Simulation summary

InGaZnO<sub>4</sub> in a low-density amorphous state at 5.24 g/cm³, O atom (neighbours Ga at 1.87 Å (which has 4 O), In at 2.04 Å (5 O), In at 2.11 Å (4 O); 2.51 Å from the defect) at an O vacancy holding one H (charge -1; as H on metal; the missing O was bonded to 1 Ga and 2 Zn; nearest metals Zn at 1.3 Å, Zn at 1.6 Å, Ga at 1.7 Å, In at 3.1 Å and Zn at 3.5 Å) by LAK on r²SCAN geometries (remark: such values missed their lab check; a learned potential made the glass; metals trap two of the electrons, and in HSE06 such forms are almost never as stable as charge +1) -> nuclear quadrupole coupling constant C_Q of ¹⁷O 4.16 MHz, EFG asymmetry parameter η 0.85